| compound | symmetry | case | theory | result |
|---|---|---|---|---|
| CuTe | Fm-3m | (110) surface, 9.5 Å film | DFT-PBEsol | mean nearest-neighbour (NN) spacing 2.618 angstrom; film thickness (nucleus to nucleus) 7.487 angstrom; minimum atomic pair distance r_min 2.594 angstrom |
| B2NP | R3m | (11-20) surface, 8.6 Å film | SevenNet-l3i5 (machine-learned potential) | surface energy per unit area 0.05 J/m^2 |
| Hf1 W1 | Cmmm, no. 65 | (1 0 0) surface plane, 6.7 Å film | DFT-PBE | calculated VBM–CBM gap 0.00 eV |
| tetratantalum hafnium pentacarbide (HfTa4C5) | R-3m, no. 166 | neutral C vacancy (site 1 of 3), 40-atom cell, from the pure elements | DFT (r2SCAN) | E_form 1.51 eV |